First-principles data

Σ13(134) GB in Mo by r²SCAN (our DFT code, on a learned potential's structure, mesh ang: 32) -> grain boundary energy 1.97 J/m^2
Σ17(410) CSL boundary of Cu by LDA (VASP, on a learned potential's structure, mesh ang: 45) -> grain boundary energy 1.082 J/m^2